[PBEsol+U+V] CaRhF5 in C2/c, no. 15, element: Rh: mean Hubbard parameter U from linear-response calculations = 6.09 eV, average intersite interaction V with the ligands from linear-response theory = 1.86 eV, PBEsol+U+V d-orbital weight at the VBM = 38 %